crystal & space group & system & method & remark & result \\
\hline
MgIrAgIn (110) & #216 & 6.8 Å film & v2-sregTM & doubtful & near-Fermi-level density of states (DOS, window half-width ≈ 0.2 eV) 0.490 states/eV per atom \\
VWRu (100) & #129 & 4.5 Å film & rev-vdW-DF2 & - & near-Fermi-level density of states (DOS, window half-width ≈ 0.2 eV) 0.890 states/eV per atom; electron spin polarization in an energy window around E$_F$ 19.83 %; maximum spin magnetic moment on a single atom 0.746 μ_B \\
ordered W$_{0.2}$Mo$_{0.8}$Ge$_2$ (001) & #69 & 11.7 Å film & DFT (LDA) & - & near-Fermi-level density of states (DOS, window half-width ≈ 0.2 eV) 0.670 states/eV per atom \\
Y$_3$Sb$_2$S & #164 & - & DFT (LDA) & - & near-Fermi-level density of states (DOS, window half-width ≈ 0.2 eV) 0.301 states/eV per atom \\
CuPbF$_6$ & #148 & - & DFT-r2SCAN & - & near-Fermi-level density of states (DOS, window half-width ≈ 0.2 eV) 0.344 states/eV per atom; electron spin polarization in an energy window around E$_F$ -99.66 %; maximum spin magnetic moment on a single atom 0.867 μ_B \\
PtAg$_5$ & #189 & - & HSE12s & - & near-Fermi-level density of states (DOS, window half-width ≈ 0.2 eV) 0.227 states/eV per atom \\
CdZn$_2$O$_3$ & #139 & - & DFT-PBEsol & - & near-Fermi-level density of states (DOS, window half-width ≈ 0.2 eV) 0.036 states/eV per atom \\
PrCd2 & P6/mmm & (10-10) surface, 8.8 Å film & DFT-r2SCAN & - & near-Fermi-level density of states (DOS, window half-width ≈ 0.2 eV) 1.706 states/eV per atom; electron spin polarization in an energy window around E$_F$ 54.23 %; maximum spin magnetic moment on a single atom 2.277 μ_B \\